First-principles data

Compound & Space group & System & Theory & Result \\
\hline
Ta7V & Pmmm & -1.6% biaxial strain in the (100) plane & PBEsol+DMFT & largest persistent d-electron local moment in the paramagnet 0.601 μB; largest instantaneous d-shell moment m_inst 1.945 μB; mass enhancement factor 1.123 \\
Mn3FeCo4 & Pmmm, orthorhombic & - & PBEsol+DMFT & largest persistent d-electron local moment in the paramagnet 3.164 μB; largest instantaneous d-shell moment m_inst 3.414 μB \\
Rh5Co & P4/mmm, tetragonal & - & PBEsol+DMFT & largest persistent d-electron local moment in the paramagnet 0.903 μB; largest instantaneous d-shell moment m_inst 1.728 μB; mass enhancement factor 1.627 \\
BeCo2Si & P4/mmm, tetragonal & - & PBEsol+DMFT & largest persistent d-electron local moment in the paramagnet 0.108 μB; largest instantaneous d-shell moment m_inst 1.291 μB; mass enhancement factor 1.335 \\
TiGeSe & P4/nmm, tetragonal & - & PBEsol+DMFT & largest persistent d-electron local moment in the paramagnet 0.072 μB; largest instantaneous d-shell moment m_inst 1.573 μB; mass enhancement factor 1.140 \\
Zr6CrSb2 & P-62m, hexagonal & ε_[1-100] = -0.5%, uniaxial & PBEsol+DMFT & largest persistent d-electron local moment in the paramagnet 0.458 μB; largest instantaneous d-shell moment m_inst 2.088 μB; mass enhancement factor 1.085 \\
NbAl3CN3 & P3m1 & - & PBEsol+DMFT & largest persistent d-electron local moment in the paramagnet 0.118 μB; largest instantaneous d-shell moment m_inst 1.645 μB; mass enhancement factor 1.065 \\
Hf3Sc3CoSb2 & P-62m & - & PBEsol+DMFT & largest persistent d-electron local moment in the paramagnet 0.182 μB; largest instantaneous d-shell moment m_inst 1.457 μB; mass enhancement factor 1.048 \\
LaMnSbO6 & P312, trigonal & (0001) plane strained biaxially by +2%, remaining dimensions unchanged & PBEsol+DMFT & largest persistent d-electron local moment in the paramagnet 2.997 μB; largest instantaneous d-shell moment m_inst 3.194 μB \\
Ti2ZrTaW4Si4 & Amm2, orthorhombic & - & PBEsol+DMFT & largest persistent d-electron local moment in the paramagnet 0.155 μB; largest instantaneous d-shell moment m_inst 1.629 μB; mass enhancement factor 1.053 \\
TiMnPdCd & Pmmm, orthorhombic & -1.5% (010) biaxial strain & PBEsol+DMFT & largest persistent d-electron local moment in the paramagnet 1.908 μB; largest instantaneous d-shell moment m_inst 2.668 μB; mass enhancement factor 3.121 \\
SrCu3Ge4O12 & Im-3, cubic & - & PBEsol+DMFT & largest persistent d-electron local moment in the paramagnet 0.865 μB; largest instantaneous d-shell moment m_inst 0.942 μB \\
V3CuN & Pm-3m, cubic & - & PBEsol+DMFT & largest persistent d-electron local moment in the paramagnet 0.390 μB; largest instantaneous d-shell moment m_inst 1.915 μB; mass enhancement factor 1.482 \\
Co4Cu3 & I4/mmm, tetragonal & - & PBEsol+DMFT & largest persistent d-electron local moment in the paramagnet 0.850 μB; largest instantaneous d-shell moment m_inst 1.615 μB; mass enhancement factor 2.406 \\
Sc4NbP5 & Immm, orthorhombic & - & PBEsol+DMFT & largest persistent d-electron local moment in the paramagnet 0.175 μB; largest instantaneous d-shell moment m_inst 1.745 μB; mass enhancement factor 1.086 \\
güggenite (MgCu2O3) & - & +1% [100] uniaxial strain, lateral dimensions fixed & PBEsol+DMFT & largest persistent d-electron local moment in the paramagnet 0.856 μB; largest instantaneous d-shell moment m_inst 0.938 μB \\
Cr3Fe & Cmcm, orthorhombic & -0.8% (001) biaxial strain & PBEsol+DMFT & largest persistent d-electron local moment in the paramagnet 1.145 μB; largest instantaneous d-shell moment m_inst 2.033 μB; mass enhancement factor 2.141 \\
Mo5CrN6 & C2/m, monoclinic & - & PBEsol+DMFT & largest persistent d-electron local moment in the paramagnet 2.806 μB; largest instantaneous d-shell moment m_inst 3.030 μB \\
ordered Hf0.5Ti0.5Te2 & P2/m, monoclinic & - & PBEsol+DMFT & largest persistent d-electron local moment in the paramagnet 0.140 μB; largest instantaneous d-shell moment m_inst 1.530 μB; mass enhancement factor 1.118 \\
Y2TiAg6 & P6/mmm & - & PBEsol+DMFT & largest persistent d-electron local moment in the paramagnet 0.670 μB; largest instantaneous d-shell moment m_inst 1.823 μB; mass enhancement factor 1.216 \\
Ba3PdO4 & R-3c & - & PBEsol+DMFT & largest persistent d-electron local moment in the paramagnet 1.054 μB; largest instantaneous d-shell moment m_inst 1.284 μB \\
TiV2CrN4 & R3m, rhombohedral & - & PBEsol+DMFT & largest persistent d-electron local moment in the paramagnet 2.165 μB; largest instantaneous d-shell moment m_inst 2.601 μB \\
CrFe5Al2 & I4/mmm & - & PBEsol+DMFT & largest persistent d-electron local moment in the paramagnet 1.918 μB; largest instantaneous d-shell moment m_inst 2.386 μB \\
ZrPdSi & P63mc, hexagonal & - & PBEsol+DMFT & largest persistent d-electron local moment in the paramagnet 0.015 μB; largest instantaneous d-shell moment m_inst 0.814 μB; mass enhancement factor 1.009 \\
SnVPt2Se8 & P2/m & - & PBEsol+DMFT & largest persistent d-electron local moment in the paramagnet 1.503 μB; largest instantaneous d-shell moment m_inst 2.188 μB; mass enhancement factor 2.505 \\
LiZrCoSi & F-43m, cubic & - & PBEsol+DMFT & largest persistent d-electron local moment in the paramagnet 0.013 μB; largest instantaneous d-shell moment m_inst 1.383 μB \\
Zr2Ti2BiSb & I4mm, tetragonal & - & PBEsol+DMFT & largest persistent d-electron local moment in the paramagnet 0.287 μB; largest instantaneous d-shell moment m_inst 1.678 μB; mass enhancement factor 1.254 \\
CoC4N2H4Br2 & Cmmm, orthorhombic & - & PBEsol+DMFT & largest persistent d-electron local moment in the paramagnet 2.843 μB; largest instantaneous d-shell moment m_inst 2.879 μB \\
ordered Hf1.5Ti0.5Pt3 & Amm2, orthorhombic & - & PBEsol+DMFT & largest persistent d-electron local moment in the paramagnet 0.118 μB; largest instantaneous d-shell moment m_inst 1.552 μB; mass enhancement factor 1.040 \\
Zr3TiCo4Ge4 & Pm, monoclinic & ε_[100] = +1.6%, uniaxial & PBEsol+DMFT & largest persistent d-electron local moment in the paramagnet 0.221 μB; largest instantaneous d-shell moment m_inst 1.619 μB; mass enhancement factor 1.297 \\
Zr3Ru2Pt & P4/mmm & +1% biaxial strain in the (001) plane & PBEsol+DMFT & largest persistent d-electron local moment in the paramagnet 0.064 μB; largest instantaneous d-shell moment m_inst 1.486 μB; mass enhancement factor 1.050 \\
TiMn2Ga & Fm-3m & on the lattice of TiRu2Ga & PBEsol+DMFT & largest persistent d-electron local moment in the paramagnet 1.917 μB; largest instantaneous d-shell moment m_inst 2.670 μB; mass enhancement factor 3.784 \\